Task: estimate the r2SCAN+U result for A-site-ordered perovskite Fe4Cu3HoO12 in Im-3 (T = 300 K).
Answer: percentage share of four-phonon interactions in the scattering of heat-conducting phonons 13 and percentage contribution of tunneling to thermal conductivity 27

Task: estimate the r2SCAN+SOC result for Ni$_{4}$Pt$_{3}$ in Immm.
Answer: MAE per unit volume 2.04 MJ/m³, anisotropy energy E$_{ani}$ 0.28 meV per magnetic atom, anisotropy field 8.4 T, magnetic hardness parameter 2.62 and upper limit of the energy product 74 kJ/m³

Task: estimate the r²SCAN result for Pd3Cu4Au2 in C2/m.
Answer: electric field gradient V$_{zz}$ at Au 8.93 ×10²¹ V/m², asymmetry parameter η of the Au EFG tensor 0.15, magnitude of the Au quadrupole coupling constant 118 MHz and highest NQR transition frequency for Au 59.3 MHz

Q: What does r²SCAN give for the 193Ir Mössbauer spectrum of CrNiIr$_{2}$ in I4/mmm?
A: The Ir quadrupole splitting is 2.10 mm/s, the electric field gradient V$_{zz}$ at Ir is 13.6 ×10²¹ V/m² and the asymmetry parameter η of the Ir EFG tensor is 0.00.

Q: What does r2SCAN+rVV10 shifted to the HSE06 gap give for PrO(NO3) in Aem2 (remark: 4f levels left out)?
A: The threshold energy for direct absorption of 10 per micrometer is 6.09 eV.

Q: What does r2SCAN+rVV10 give for PuNI in P4/nmm?
A: The mean atomic volume is 24 Å³/atom.

Task: estimate the r2SCAN+SOC result for holes in SiAs4Te7 in P-3m1 (remark: The undoped crystal's own electrons and holes change the coefficient by 10 μV/K or more up to 10¹⁹ per cm³ at 300 K, up to 10²⁰ at 600 K and up to 10²⁰ at 900 K, and the second set's often at heavier doping and lower temperature too. Those values, of which some even have their sign reversed, hang on the gap, and on giving electrons and holes the same relaxation time. r2SCAN usually makes a gap too narrow. HSE06 gives these bands a gap of 0.17 eV).
Answer: maximum PF/τ at 300 K 25 ×10¹⁰ W/(m K² s) and maximum PF/τ at 600 K 26 ×10¹⁰ W/(m K² s)

Q: What does r2SCAN+rVV10 with HSE06 band edges give for the rock-salt ThP(100)/orthorhombic PbCl$_{2}$(100) contact (remark: this method failed a lab check: a barrier's change between two metals on one substrate)?
A: The n-type SBH is 0.51 eV.

Task: estimate the r2SCAN+SOC result for RhPt$_{9}$Sn$_{2}$ in P4/mmm.
Answer: anisotropy energy E$_{ani}$ -2.8 meV per magnetic atom

Q: What does r2SCAN+SOC give for electrons in YCo(CN)$_{6}$ in P6$_{3}$/mmc?
A: The maximum PF/τ at 300 K is 3.4 ×10¹⁰ W/(m K² s), the maximum PF/τ at 600 K is 6.2 ×10¹⁰ W/(m K² s) and the maximum PF/τ at 900 K is 8.6 ×10¹⁰ W/(m K² s).

Task: estimate the r2SCAN+rVV10 result for tetragonal Si$_{3}$Ge(112) [diamond structure (110)]/tetragonal CuAlS$_{2}$(110).
Answer: interface dipole 0.20 eV

Task: estimate the r2SCAN with HSE06 band edges result for neodymium incorporated on the tungsten sublattice in WO$_{3}$ in Pbcn (in the growth that favours it most) (remark: further charges may be stable).
Answer: midgap formation energy 6.07 eV